elementary step SiF₃I* → SiF₂I* + F* on the Si-terminated (011) surface of IrSi (axes b < a < c) by rev-vdW-DF2 (remark: not checked against measurements) -> reaction energy (each species adsorbed separately) -1.59 eV
interstitial H near the interface of HfO₂/SiO₂ on Si(110), 0.1 Å into the amorphous SiO2 from interface 3, the second interface of SiO2 with HfO2, bonded to 1 O at charge +1, bonded to 2 Hf at charge -1 by HISS (remark: one site in one model; shallow levels aren't counted) -> stable charge with the Fermi level at the VBM of Si 1 e, stable charge with the Fermi level at the CBM of Si -1 e
benzotriazole adsorbed on amorphous SiO2 with 4.1 F per nm², coverage 0.69 per nm², intact by r2SCAN+rVV10 (remark: one small patch, and a learned potential made the glass; the surface is metastable, as it has a lower form) -> shortest nonbonded distance from adsorbate N to surface Si 2.88 Å, largest change in N-N bond length on adsorption -0.011 Å
2H-AlN, substitutional P impurity at the Al site (P_Al), charge -3, spin 1/2, about C1 symmetry, nucleus: P with 1 N at 1.81 Å and 3 Al at 2.43 to 2.55 Å, part of the defect and with the most spin by PBEsol on HSE06 geometries (remark: this charge is never the stable one) -> net spin on the atom (in its Voronoi cell) 0.469 electrons
Si3Ge (P-4m2) with Bi on 12.5% of the Ge sites (1.5×10²¹ cm⁻³), ordered alloy, periodic array of neutral dopants, at the undoped r2SCAN lattice, no spin-orbit coupling by HSE06 on r2SCAN geometries (remark: not checked against measurements) -> band velocity relative to the undoped band's (corrected for the array's band folding, at the Fermi surface) 1.06, spectral weight kept by the unfolded band (at the Fermi surface) 91 %, share of the band on Bi (at the Fermi surface) 10 %, share of the band on the replaced atom before doping (at the Fermi surface) 4.4 %
(Ca, O)-codoped rock-salt Al₀.₆₇Sc₀.₃₃N with 2.08% of the cations replaced by Ca and 2.08% of the anions by O, stress-free, one quasi-random Al31Sc16CaN47O cell by HSE06 on r2SCAN+rVV10 geometries (remark: the same calculation in r2SCAN+rVV10 missed its lab check) -> energy relative to the wurtzite phase 123.1 meV per formula unit
Si_Zn-H complex near the a-Al₂O₃/a-InGaZn₄O₇ interface, 2.6 Å into the amorphous InGaZn4O7 from interface 1 by HISS (remark: one site in one model; includes a wider rearrangement of the stack; not checked against measurements) -> binding energy (positive if bound) relative to a free H atom (Fermi level at the VBM of amorphous InGaZn4O7) 5.13 eV, binding energy (positive if bound) relative to a free H atom (Fermi level at mid-gap of amorphous InGaZn4O7) 3.43 eV
clean C54-TiSi₂(001) slab, surface Ti atom (bonded to 10 Si; 2.2 Å below the surface's top heavy atom; one of 4 alike) by RPBE ΔSCF on r2SCAN+rVV10 geometries (remark: its lab check passed, but had no case like this; the thin slab distorts; the surface is metastable, as it has a lower form; its calibration, in a metal, may not carry over) -> core-level Ti 2p3/2 binding energy (from the Fermi level, calibrated to one measured line) 453.40 eV
clean W(110), ordered monolayer of the thiol C11H24OS (R-SH → RS* + ½ H2, R = 11-hydroxyundecyl), 4.04 molecules per nm², 2 per cell by BEEF-vdW on rev-vdW-DF2 geometries (remark: this kind of calculation missed its lab check; such changes were mostly too negative) -> change in work function on coating -1.59 eV
clean Ru(0001), reaction [C5H14NSi]* + HfI4 → I* + [C5H14NSi]HfI3* at a full inhibitor layer of (dimethylamino)trimethylsilane (bound by SiMe3(NMe2) → SiC5H14N* + ½ H2; 1.9 per nm²), 1.57 nm² cell, gas at 10 Pa by transition-state theory on r2SCAN+rVV10 (remark: not checked against measurements; an unconfirmed saddle; with estimated vibrations) -> log10 of the prefactor of the reaction from the adsorbed state in s⁻¹ (250 °C) 13.0, log10 of the rate constant of the reaction from the adsorbed state in s⁻¹ (250 °C) 8.6
Si (Fd3̄m), under a constant hydrostatic pressure of 8 GPa, in shear on (111) along [11-2], other stresses relaxed, stress and strain counted from the hydrostatic state by r²SCAN -> strain enthalpy (at 1.4% shear strain) 0.7 meV/atom, strain enthalpy (at 3.5% shear strain) 4.3 meV/atom, strain enthalpy (at 7% shear strain) 16.5 meV/atom, strain enthalpy (at 10.5% shear strain) 35.5 meV/atom, strain enthalpy (at 14% shear strain) 59.6 meV/atom, strain enthalpy (at 17.5% shear strain) 87.2 meV/atom
clean Si(001)-(2×1) surface with Sb as the topmost atomic layer, reaction Ge (adatom) + Sb (top layer) → Ge (top layer) + Sb (adatom) (an adatom's exchange into the top layer), 2.36 nm² cell by r2SCAN+rVV10 -> zero-point correction to the activation barrier -0.01 eV, zero-point correction to the reaction energy 0.01 eV
monoclinic HfO₂, substitutional Li impurity at the Hf site (Li_Hf), charge -3, atom: Hf with 7 O at 1.97 to 2.33 Å, 3.0 Å from the defect by HSE06 ΔSCF on r2SCAN geometries (remark: such values missed their lab check, which had only other elements; the frozen core may make Hf's shifts 10 to 20% too large) -> core-level Hf 4f binding-energy shift (relative to the perfect crystal) -0.88 eV
WO₃ (P2₁/c), substitutional S impurity at the O site (S_O), on the 4e site with 2 W neighbours at a mean 1.97 Å, in the growth that favours it most, with chemical potentials relative to the elements of 0 eV for S and -2.18 eV for O by r2SCAN with HSE06 band edges (remark: a lower state may be missing; an unsure finite-size correction; not checked against measurements) -> formation energy with Fermi level at valence band top (charge +6) -11.74 eV
RuCp2 adsorbed on chlorinated rutile TiO2(110), with 2.6 terminal Cl and 2.6 bridging Cl per nm², coverage 0.87 per nm², intact by HSE06-D3//r2SCAN+rVV10 (remark: not checked against measurements; the gap nearly closes, so it's sensitive to the cell and method; depends on the slab's thickness) -> adsorption energy (negative if bound) -1.06 eV
SiFI₃* → SiI₃* + F* on the Si-terminated TaSi₂(101̄2) surface by RPBE//rev-vdW-DF2 (remark: the path may rise further; only an estimate, as no saddle converged; further bonds break past the saddle) -> energy of the transition state relative to the gas-phase reactant 0.76 eV